Simulation summary

LAK run on GaN, +4.5% shear strain between [1-100] and [11-20] finished: energy relative to the unstrained cell = 9.492 meV/atom, shear stress = 5.563 GPa
DFT-LDA run on orthorhombic ordered In0.25Ga0.75As in Pmm2, -0.5% biaxial strain in the (010) plane finished: energy relative to the unstrained cell = 0.522 meV/atom, mean in-plane stress, positive in tension = -0.724 GPa
WC run on KRb3Pt2H4 in P-4m2, -0.8% uniaxial strain along [100] finished: energy relative to the unstrained cell = 0.153 meV/atom, uniaxial stress, positive in tension = -0.249 GPa
GFN1-xTB (tight binding) run on cubic ordered Ga0.75Al0.25N in P-43m, -0.8% uniaxial strain along [001] finished: energy relative to the unstrained cell = 0.250 meV/atom, uniaxial stress, positive in tension = -0.760 GPa